Simulation summary

TiZr2S2Se4 (space group P3m1), at 0.5 GPa by rVV10 → volume per atom 23.5 A^3/atom
rhombohedral Ag1 Al3 Cu3 (space group R3m) by MACE-MPA-0 (machine-learned potential) → c44 36.49 GPa, ν_H 0.348, longitudinal wave speed c_L in a polycrystal 4.879 km/s, transverse wave speed c_T in a polycrystalline solid 2.357 km/s, Debye temperature from elastic constants 323.3 K
monoclinic Pb1 Pd8 Sn3 (space group Pm), under uniaxial strain of -2% in the [100] direction by PBEsol → calculated E_g 0.00 eV
orthorhombic titanium dinitride (TiN2) (space group Pnnm) by r2SCAN → density of states within about 0.2 eV of the Fermi energy 0.124 states/eV per atom
Sc4In3N7 (space group I4/mmm) by PBEsol → volume per atom 11.8 A^3/atom
Bi2SnTeSe4 (space group P1) by PBEsol → volume per atom 32.8 A^3/atom
cubic Al1 Co8 Fe4 Si3 (space group Pm-3m), (001) plane strained biaxially by -3% by PBEsol → density of states within about 0.4 eV of the Fermi energy 0.844 states/eV per atom, near-E_F spin polarization -49.71 %, largest on-site spin moment 2.657 μB, energy relative to the unstrained structure 10.70 meV/atom, mean in-plane stress (negative in compression) -3.749 GPa
Ru4Ag2CuNi5 (space group Cm), Cm order with 22% unlike pairs by PET-OMat-S (machine-learned potential) → configurational energy relative to the ordered Cm structure containing 44% unlike pairs -6.311 meV/atom
rhombohedral C3H12AlN (space group R3m), under 1 GPa pressure by HSE06+D3 (remark: doubtful: two programs disagree under rVV10) → ΔV/V -7.967 %
triclinic Li2 Sc1 Te4 Y1 (space group P-1) by r2SCAN → D_calc 5.018 g cm⁻³, avg. NN distance r_NN 2.957 Å, a-axis lattice constant 8.470 Å, b 8.477 Å, c-axis length 8.497 Å
C2H2Cl4 (space group P21/c), at 0.5 GPa by HSE06+D3(BJ) → calculated E_g 6.65 eV
monoclinic Hg2 S3 Zn1 (space group Cc) by SevenNet-0 (machine-learned potential) → arithmetic mean of the Voigt and Reuss shear moduli 17.27 GPa, Hill-averaged Young's modulus 46.74 GPa, ν_H 0.353, longitudinal wave speed c_L in a polycrystal 3.470 km/s, transverse wave speed c_T in a polycrystalline solid 1.653 km/s, Debye temperature from elastic constants 190.2 K
hexagonal Au1 Ca1 Sb1 (space group P6_3mc) by rVV10 (remark: doubtful: it includes the strain energy of another functional's geometry) → formation energy per atom -0.78 eV/atom
hexagonal Nb2 S8 Ta1 W1 (space group P-6m2) by rev-vdW-DF2 → volume per atom 19.1 A^3/atom
tetragonal Bi1 Hf1 Mg1 (space group P4/nmm) by PBEsol → volume per atom 23.4 A^3/atom
trigonal F6 Hg1 Pb1 (space group P-3) by r2SCAN (remark: doubtful: it includes the strain energy of another functional's geometry) → formation energy per atom -1.78 eV/atom
Y3GaSe2 (space group Immm) by vdW-DF-C09 (remark: doubtful: it includes the strain energy of another functional's geometry) → formation energy per atom -1.57 eV/atom
hexagonal tricalcium diarsenide (Ca3As2) (space group P6_3/mmc) by PBEsol → CBM effective mass 0.22 m_0
cubic Co1 Pd7 (space group Fm-3m) by r2SCAN → density of states within about 0.2 eV of the Fermi energy 0.958 states/eV per atom, near-E_F spin polarization -52.01 %, largest on-site spin moment 2.380 μB
monoclinic Sb2 Sc2 Se3 Te3 (space group Pm), under 4 GPa pressure by v2-sregTM → calculated lowest direct band-gap energy E_dir 0.384 eV
tetragonal Pt4 W1 (space group I4/m) by LDA → density of states within about 0.2 eV of the Fermi energy 0.844 states/eV per atom
Ga2AlP3 (space group Cm), -1% biaxial strain in the (010) plane by PET-OMAD-S (machine-learned potential) → volume per atom 20.0 A^3/atom
FeB-type manganese monoboride, +1.5% [010] uniaxial strain, lateral dimensions fixed by PBEsol+DMFT → largest lasting magnetic moment of any d shell in the paramagnetic regime 1.196 μB, largest instantaneous d-shell magnetic moment 2.197 μB, quasiparticle mass enhancement 1/Z 3.084
triclinic Cl10 H6 Pb4 Si4 (space group P-1), under 1.5 GPa pressure by HSE06+D3 → calculated lowest direct band-gap energy E_dir 2.951 eV
orthorhombic aluminum orthovanadate (AlVO4) (space group Cmcm) by r2SCAN → calculated E_g 3.48 eV
tetragonal Al3 Co2 Fe1 (space group I4/mmm), ordering with I4/mmm symmetry, 56% of pairs unlike by HISS → density of states within about 0.4 eV of the Fermi energy 0.193 states/eV per atom
rhombohedral Bi2 K1 O6 Ru1 (space group R3), under biaxial strain of -3.6% in the (0001) plane, other dimensions fixed by PBEsol+DMFT → largest lasting magnetic moment of any d shell in the paramagnetic regime 1.247 μB, largest instantaneous d-shell magnetic moment 1.918 μB, quasiparticle mass enhancement 1/Z 2.590
trigonal Cr4 Se8 Ti1 (space group P-3m1) by r2SCAN (remark: doubtful: it includes the strain energy of another functional's geometry) → formation energy per atom -0.86 eV/atom
monoclinic S5 Se3 Sn2 Ta1 Ti1 (space group Pm) by r2SCAN+D3(BJ) → volume per atom 23.0 A^3/atom
K2HgSnS4 (space group C2) by LDA (remark: doubtful: it includes the strain energy of another functional's geometry) → formation energy per atom -0.97 eV/atom
rhombohedral C2 Hf3 N3 Ti2 (space group R3m) by HSE06 → calculated E_g 0.00 eV
LiZrPdTl (space group P-43m) by HSE06 (remark: doubtful: it includes the strain energy of another functional's geometry) → formation energy per atom -0.45 eV/atom